Formula & Symmetry & Functional & Remark & Result & measured \\
\hline
Mg$_{4}$SSe$_{3}$TeZn & P1 & SCAN0 & - & threshold energy for strong absorption (10 per micrometer) 5.174 eV; reflectivity at 589 nm 13.10 %; index of refraction at 589 nm 2.135; extinction coefficient k at 589 nm 0.000; index of refraction at 193 nm 3.119; extinction coefficient k at 193 nm 0.941 & - \\
Cd$_{2}$Hg$_{2}$S$_{3}$Se$_{3}$Zn$_{2}$ & Cm & DFT-PBEsol & - & threshold energy for strong absorption (10 per micrometer) 2.093 eV; reflectivity at 589 nm 27.29 %; index of refraction at 589 nm 3.106; extinction coefficient k at 589 nm 0.477; index of refraction at 193 nm 1.946; extinction coefficient k at 193 nm 1.651 & - \\
GeOs$_{2}$Si & P2$_{1}$ & DFT-r2SCAN & - & threshold energy for strong absorption (10 per micrometer) 1.145 eV; reflectivity at 589 nm 46.42 %; index of refraction at 589 nm 4.591; index of refraction at 193 nm 3.301; extinction coefficient k at 193 nm 2.419 & - \\
AgGaP$_{2}$Se$_{6}$ & C2 & r2SCAN+D3(BJ) & - & threshold energy for strong absorption (10 per micrometer) 2.288 eV; reflectivity at 589 nm 31.29 %; index of refraction at 589 nm 3.508; extinction coefficient k at 589 nm 0.314; index of refraction at 193 nm 2.502; extinction coefficient k at 193 nm 1.855 & - \\
AgCdLiS$_{2}$Se$_{2}$Si & P1 & DFT-HSE06 & - & threshold energy for strong absorption (10 per micrometer) 3.800 eV; reflectivity at 589 nm 16.63 %; index of refraction at 589 nm 2.377; extinction coefficient k at 589 nm 0.000; index of refraction at 193 nm 2.275; extinction coefficient k at 193 nm 1.419 & - \\
scheelite-type yttrium tantalate & - & MN12-SX & - & threshold energy for strong absorption (10 per micrometer) 6.633 eV; reflectivity at 589 nm 11.56 %; index of refraction at 589 nm 2.030; extinction coefficient k at 589 nm 0.000; index of refraction at 193 nm 2.666; extinction coefficient k at 193 nm 0.015 & - \\
O$_{6}$TeW & R$\bar{3}$ & SCAN & - & threshold energy for strong absorption (10 per micrometer) 3.183 eV; reflectivity at 589 nm 19.42 %; index of refraction at 589 nm 2.575; extinction coefficient k at 589 nm 0.000; index of refraction at 193 nm 1.267; extinction coefficient k at 193 nm 1.230 & - \\
Ag$_{4}$CaGe$_{2}$S$_{8}$Sr & P222 & HSEsol & - & threshold energy for strong absorption (10 per micrometer) 3.197 eV; reflectivity at 589 nm 20.63 %; index of refraction at 589 nm 2.664; extinction coefficient k at 589 nm 0.013; index of refraction at 193 nm 2.432; extinction coefficient k at 193 nm 1.520 & - \\
Al$_{4}$CdSb$_{4}$Se & Cm & B1WC & - & threshold energy for strong absorption (10 per micrometer) 2.836 eV; reflectivity at 589 nm 32.13 %; index of refraction at 589 nm 3.613; extinction coefficient k at 589 nm 0.115; index of refraction at 193 nm 1.192; extinction coefficient k at 193 nm 2.557 & - \\
Sr3CaZr4O12 & Pm & DFT-HSE06 & - & threshold energy for strong absorption (10 per micrometer) 5.848 eV; reflectivity at 589 nm 11.20 %; index of refraction at 589 nm 2.006; extinction coefficient k at 589 nm 0.000; index of refraction at 193 nm 2.696; extinction coefficient k at 193 nm 0.499 & - \\
Ag$_{2}$I$_{4}$KLi & I222 & DFT-r2SCAN & - & threshold energy for strong absorption (10 per micrometer) 3.356 eV; reflectivity at 589 nm 13.63 %; index of refraction at 589 nm 2.171; extinction coefficient k at 589 nm 0.000; index of refraction at 193 nm 2.154; extinction coefficient k at 193 nm 1.099 & - \\
zinc-blende gallium nitride & F$\bar{4}$3m & DFT-r2SCAN & - & threshold energy for strong absorption (10 per micrometer) 3.841 eV; reflectivity at 589 nm 19.00 %; index of refraction at 589 nm 2.545; extinction coefficient k at 589 nm 0.020; index of refraction at 193 nm 2.871; extinction coefficient k at 193 nm 0.913 & refractive index = 2.349 (β, cubic, single crystal, at 500 nm, 298 K) \\
Cu4Al2InBS8 & #5 & rMS-RPBEl & - & threshold energy for strong absorption (10 per micrometer) 2.658 eV; reflectivity at 589 nm 24.99 %; index of refraction at 589 nm 2.993; extinction coefficient k at 589 nm 0.129; index of refraction at 193 nm 2.571; extinction coefficient k at 193 nm 1.597 & - \\
SrAg2GeS4 & I222 & DFT-r2SCAN & - & threshold energy for strong absorption (10 per micrometer) 2.817 eV; reflectivity at 589 nm 22.57 %; index of refraction at 589 nm 2.810; extinction coefficient k at 589 nm 0.028; index of refraction at 193 nm 2.311; extinction coefficient k at 193 nm 1.780 & - \\
Cu3PS4 & I-42m & DFT-PBEsol & - & threshold energy for strong absorption (10 per micrometer) 1.598 eV; reflectivity at 589 nm 30.69 %; index of refraction at 589 nm 3.330; extinction coefficient k at 589 nm 0.685; index of refraction at 193 nm 2.413; extinction coefficient k at 193 nm 1.580 & - \\
Cs$_{2}$Li$_{2}$Se$_{4}$Ti & C222 & DFT-r2SCAN & - & threshold energy for strong absorption (10 per micrometer) 2.807 eV; reflectivity at 589 nm 17.00 %; index of refraction at 589 nm 2.403; extinction coefficient k at 589 nm 0.000; index of refraction at 193 nm 1.978; extinction coefficient k at 193 nm 0.993 & - \\
Zn2SnSe4 & P-42m & revTPSS & - & threshold energy for strong absorption (10 per micrometer) 1.995 eV; reflectivity at 589 nm 29.20 %; index of refraction at 589 nm 3.242; extinction coefficient k at 589 nm 0.569; index of refraction at 193 nm 2.120; extinction coefficient k at 193 nm 2.206 & - \\
Ag2Ga2SSe3 & C2 & HSEsol & - & threshold energy for strong absorption (10 per micrometer) 2.869 eV; reflectivity at 589 nm 24.00 %; index of refraction at 589 nm 2.907; extinction coefficient k at 589 nm 0.192; index of refraction at 193 nm 2.409; extinction coefficient k at 193 nm 1.625 & - \\
NbO$_{11}$PbTaV$_{2}$ & R3m & DFT-HSE06 & - & threshold energy for strong absorption (10 per micrometer) 4.670 eV; reflectivity at 589 nm 12.26 %; index of refraction at 589 nm 2.077; extinction coefficient k at 589 nm 0.000; index of refraction at 193 nm 2.301; extinction coefficient k at 193 nm 1.260 & - \\
HfZrO4 & Pmn21 & rMS-RPBEl & - & threshold energy for strong absorption (10 per micrometer) 5.060 eV; reflectivity at 589 nm 17.74 %; index of refraction at 589 nm 2.456; extinction coefficient k at 589 nm 0.000; index of refraction at 193 nm 3.251; extinction coefficient k at 193 nm 1.013 & - \\
MgSO4 & F-43m & DFT-HSE06 & - & threshold energy for strong absorption (10 per micrometer) 9.907 eV; reflectivity at 589 nm 2.232 %; index of refraction at 589 nm 1.351; extinction coefficient k at 589 nm 0.000; index of refraction at 193 nm 1.424; extinction coefficient k at 193 nm 0.000 & MgSO4 (orthorhombic, Cmcm): refractive index = 1.56 (at 589 nm, single value) \\
rock-salt magnesium telluride & - & DFT-PBEsol & - & threshold energy for strong absorption (10 per micrometer) 2.453 eV; reflectivity at 589 nm 33.42 %; index of refraction at 589 nm 3.740; extinction coefficient k at 589 nm 0.030; index of refraction at 193 nm 1.241; extinction coefficient k at 193 nm 2.752 & - \\
H$_{2}$S$_{3}$SeV$_{2}$ & Pm & HSE06+D3(BJ) & - & threshold energy for strong absorption (10 per micrometer) 2.639 eV; reflectivity at 589 nm 36.95 %; index of refraction at 589 nm 4.100; extinction coefficient k at 589 nm 0.004; index of refraction at 193 nm 1.578; extinction coefficient k at 193 nm 2.547 & - \\
Cs$_{3}$K$_{4}$S$_{4}$Tl & Pm & DFT-HSE06 & - & threshold energy for strong absorption (10 per micrometer) 3.271 eV; reflectivity at 589 nm 13.36 %; index of refraction at 589 nm 2.152; extinction coefficient k at 589 nm 0.000; index of refraction at 193 nm 1.607; extinction coefficient k at 193 nm 1.022 & - \\
As$_{2}$Ba$_{2}$Ge & P2$_{1}$/c & mBEEF & - & threshold energy for strong absorption (10 per micrometer) 1.491 eV; reflectivity at 589 nm 35.73 %; index of refraction at 589 nm 3.526; extinction coefficient k at 589 nm 1.207; index of refraction at 193 nm 1.385; extinction coefficient k at 193 nm 2.010 & - \\
SSeW & Pnnm & HSE06+D3 & - & threshold energy for strong absorption (10 per micrometer) 2.464 eV; reflectivity at 589 nm 33.03 %; index of refraction at 589 nm 3.703; extinction coefficient k at 589 nm 0.001; index of refraction at 193 nm 2.657; extinction coefficient k at 193 nm 1.948 & - \\
FeNiTi2O6 & R3 & DFT-r2SCAN & - & threshold energy for strong absorption (10 per micrometer) 2.696 eV; reflectivity at 589 nm 18.28 %; index of refraction at 589 nm 2.491; extinction coefficient k at 589 nm 0.080; index of refraction at 193 nm 2.102 & - \\
Al$_{2}$Mg$_{2}$N$_{4}$Sr & Cm & DFT-PBEsol & - & threshold energy for strong absorption (10 per micrometer) 3.351 eV; reflectivity at 589 nm 18.64 %; index of refraction at 589 nm 2.520; extinction coefficient k at 589 nm 0.000; index of refraction at 193 nm 2.184; extinction coefficient k at 193 nm 1.211 & - \\
Al$_{3}$GaInSb$_{5}$ & Cm & MGGAC & - & threshold energy for strong absorption (10 per micrometer) 2.696 eV; reflectivity at 589 nm 31.25 %; index of refraction at 589 nm 3.535; index of refraction at 193 nm 1.004; extinction coefficient k at 193 nm 2.385 & - \\
BeCu$_{2}$GeS$_{4}$ & C2 & DFT-PBEsol & doubtful: it relaxed to a cell whose proportions differ from the given one's by over 8% & threshold energy for strong absorption (10 per micrometer) 1.651 eV; reflectivity at 589 nm 29.52 %; index of refraction at 589 nm 2.876; extinction coefficient k at 589 nm 1.140; index of refraction at 193 nm 2.483; extinction coefficient k at 193 nm 1.698 & - \\
ZnAlNO & Pca21 & DFT-PBEsol & - & threshold energy for strong absorption (10 per micrometer) 3.763 eV; reflectivity at 589 nm 15.29 %; index of refraction at 589 nm 2.284; extinction coefficient k at 589 nm 0.002; index of refraction at 193 nm 2.533; extinction coefficient k at 193 nm 0.805 & - \\
BaSiN2 & I-42d & r2SCAN50 & - & threshold energy for strong absorption (10 per micrometer) 6.662 eV; reflectivity at 589 nm 11.93 %; index of refraction at 589 nm 2.055; extinction coefficient k at 589 nm 0.000; index of refraction at 193 nm 2.599; extinction coefficient k at 193 nm 0.003 & - \\